Computed values

Calculations on the reaction [C4H9S]* + MoCl5 → Cl* + [C4H9S]MoCl4 at a full inhibitor layer of butanethiol (bound by BuSH + OH* → C4H9S* + H2O; 3.8 per nm²), less one molecule per cell, on disordered RuO2 layer on Ru(0001), with 3.8 OH per nm² (a model of ruthenium's native oxide) (1.57 nm² cell) with optB88-vdW//r2SCAN+rVV10 (remark: not checked against measurements; its electronic state is in doubt; one patch of a glass that a learned potential made; the reference layer relaxed to a lower form) yield a reaction energy (from the separated reactants to the separated products) of 0.47 eV.

Calculations on the reaction [C6H5N]H* + Ru(acac)3 → [C6H5N]Ru(acac)2* + Hacac (Ru(acac)3 = tris(acetylacetonato)ruthenium) at a full inhibitor layer of aniline (bound by aniline → C6H6N* + ½ H2; 1.9 per nm²) on bare Ru(0001) (1.57 nm² cell) with optB88-vdW//r2SCAN+rVV10 (remark: not checked against measurements) yield a reaction energy (from the separated reactants to the adsorbed products) of -0.90 eV and a reaction energy (from the separated reactants to the separated products) of -0.77 eV.

With r2SCAN+rVV10, we obtain for the reaction Ru(EtCp)* + H2 → RuH* + EtCpH on hydroxylated monoclinic ZrO2(-111), with 4.5 bridging OH per nm², carrying the product of O-H* + Ru(EtCp)(NC4H4) → O-Ru(EtCp)* + pyrrole (1.33 nm² supercell) (remark: not checked against measurements; the precursor's own reaction is doubtful) a reaction energy (from the separated reactants to the separated products) of 3.20 eV.

With r2SCAN+rVV10, we obtain for the reaction [C5H5N]* + Ru(tmm)(CO)3 → [C5H5N]Ru(tmm)(CO)2* + CO (Ru(tmm)(CO)3 = tricarbonyl(trimethylenemethane)ruthenium) at a full inhibitor layer of pyridine (bound by pyridine → C5H4N* + H*; 2.0 per nm²), less one molecule per cell, on amorphous MoO₃ with 4.1 OH/nm² (model of the native oxide on Mo) (1.46 nm² supercell) (remark: not checked against measurements; a structure isn't fully relaxed; one patch of a glass that a learned potential made) a reaction energy (from the separated reactants to the separated products) of 1.54 eV.

Calculations on the reaction HfCl4 → HfCl3* + Cl* at a full inhibitor layer of imidazole (bound by imidazole → C3H3N2* + ½ H2; 6.1 per nm²), less one molecule per cell, on clean (110) surface of tungsten (1.48 nm² supercell) with optB88-vdW//r2SCAN+rVV10 (remark: not checked against measurements; the inhibitors move aside, over an unknown barrier) yield a reaction energy (from the separated reactants to the adsorbed products) of -1.24 eV.

Calculations on the reaction MoOCl4 → MoCl4* + O* on distorted cubic TaN(100), bare (1.54 nm² supercell) with optB88-vdW//r2SCAN+rVV10 (remark: not checked against measurements; a structure isn't fully relaxed; its electronic state is in doubt; the ideal slab's distortion is peculiar to this cell) yield a reaction energy (from the separated reactants to the adsorbed products, with the surface annealed) of -6.92 eV.

Calculations on the reaction CoCp2 → Co(C5H5)* + C5H5* (CoCp2 = bis(cyclopentadienyl)cobalt) on clean TiN (100) facet (1.16 nm² supercell) with RPBE//r2SCAN+rVV10 (remark: not checked against measurements; a structure isn't fully relaxed; its electronic state is in doubt) yield a reaction energy (from the separated reactants to the adsorbed products, with the surface annealed) of -0.75 eV.

Calculations on the reaction Ru(chd)(CO)3 → Ru(CO)3* + chd* (Ru(chd)(CO)3 = tricarbonyl(1,3-cyclohexadiene)ruthenium) at a full inhibitor layer of acetylacetone (enol) (bound by Hacac → C5H7O2* + ½ H2; 2.7 per nm²) on clean (111) surface of copper (1.48 nm² supercell) with rev-vdW-DF2//r2SCAN+rVV10 (remark: not checked against measurements; the inhibitors move aside, over an unknown barrier) yield a reaction energy (from the separated reactants to the adsorbed products) of -0.32 eV.

Calculations on the reaction N-H* + Ru(tmm)(CO)3 → N-Ru(CO)3(tmm·H)* (Ru(tmm)(CO)3 = tricarbonyl(trimethylenemethane)ruthenium) on β-Si₃N₄(0001) with Si-H and NH surface densities of 6.0 and 6.0 nm⁻² (1.50 nm² supercell) with optB88-vdW//r2SCAN+rVV10 (remark: not checked against measurements) yield a reaction energy (from the separated reactants to the adsorbed products, with the surface annealed) of 0.07 eV.

With ωB97M-V//r2SCAN+rVV10, we obtain for the reaction Mo(CO)2(NO)* + H2 → Mo(CO)(NO)(H2)* + CO on methylated amorphous SiO2 (a model of SiOCH), with 2.8 Si-CH3 and 1.4 OH per nm², carrying the product of O-H* + Mo(MeCp)(CO)2(NO) → O-Mo(CO)2(NO)* + MeCpH (1.45 nm² supercell) (remark: not checked against measurements; one patch of a glass that a learned potential made; the slab may have a lower form) a reaction energy (from the separated reactants to the adsorbed products) of 0.85 eV, a reaction energy (from the separated reactants to the separated products) of 0.94 eV and a desorption energy of the gaseous product of 0.09 eV.

With r2SCAN+rVV10, we obtain for the reaction Ru(acac)2(CO)2 → Ru(acac)(CO)2* + acac* (Ru(acac)2(CO)2 = bis(acetylacetonato)dicarbonylruthenium) on amorphous TiO₂ with 4.1 OH per 100 Å² of surface (1.46 nm² supercell) (remark: not checked against measurements; one patch of a glass that a learned potential made) a reaction energy (from the separated reactants to the adsorbed products, with the surface annealed) of -1.07 eV.

Calculations on the reaction F* + Hf(MeCp)2Me(OMe) → OMe* + Hf(MeCp)2MeF (Hf(MeCp)2Me(OMe) = methoxo(methyl)bis(methylcyclopentadienyl)hafnium) on amorphous Al₂O₃ bearing 7.2 fluorine atoms per square nanometer (2.22 nm² supercell) with r2SCAN+rVV10 (remark: not checked against measurements; one patch of a glass that a learned potential made; the slab has a lower form) yield a reaction energy (from the separated reactants to the adsorbed products) of -1.38 eV, a reaction energy (from the separated reactants to the separated products) of -0.06 eV and a desorption energy of the gaseous product of 1.32 eV.